Computed values

Task: estimate the PBEsol result for CaPbZrTiO$_6$ (Pm) ((010) biaxial strain, ε$_∥$ = +3%, ε$_⊥$ = 0) (remark: doubtful).
Answer: mean electron effective mass 1.11 m_e

Q: What does PBE give for Hf2ZrTiN4 (R3m) (+0.5% uniaxial strain along [11-20])?
A: The density of states within about 0.2 eV of the Fermi level is 0.313 states/eV per atom.

Q: What does PBE give for TiVO4 (Cmmm) (-0.8% biaxial strain in the (100) plane)?
A: The net magnetic moment is 0.17 μB/atom.

Q: What does rVV10 give for α-MoO3 (Pnma)?
A: The energy relative to the P21/c structure is 25.77 meV/atom.

Q: What does GLLB-SC give for TaNbO5 (P21/m) (+2.4% uniaxial strain along [010])?
A: The theoretical band gap is 3.85 eV.

Q: What does PBE give for tetragonal SnRuCa$_2$O$_6$ (P4/mmm, No. 123)?
A: The volume is 12.7 Å³/atom.

Task: estimate the PBEsol result for TiTaGe$_2$ (Pmm2).
Answer: lattice constant a 2.957 Å, lattice constant b 4.215 Å, lattice constant c 5.160 Å, density 9.659 g/cm³, mean distance to the nearest neighbour 2.706 Å and shortest distance from Ge to its first shell of neighbours 2.697 Å

Task: estimate the r2SCAN result for LaBiAl$_2$O$_6$ (Imm2).
Answer: mean electron effective mass 0.38 m_e

Task: estimate the r²SCAN+D3(BJ) result for brucite-type H$_2$CdO$_2$.
Answer: theoretical smallest direct gap 2.640 eV

Task: estimate the MACE-MPA-0+D3(BJ) (machine-learned potential) result for MgZnO$_2$ (Pmc2$_1$).
Answer: energy relative to the Pmn21 order -4.655 meV/atom

Q: What does PBE give for ZnPtSe$_2$ (P$\bar{3}$m1)?
A: The volume is 19.7 Å³/atom.

Q: What does PET-MAD-S 1.6+D3(BJ) (machine-learned potential) give for SnMgGe2N4 (Cm) (+1.2% biaxial strain in the (001) plane)?
A: The energy relative to the unstrained cell is 2.531 meV/atom and the mean in-plane stress, positive in tension is 2.494 GPa.